When Si-doped Σ5 (210)[001] symmetric tilt grain boundary in fcc Al (substitutional solute on the Al site, 1.12 atoms nm⁻²) is calculated with r²SCAN, the shortest Si-Al distance is 2.49 Å and the expansion normal to the boundary, relative to the clean one is -0.04 Å.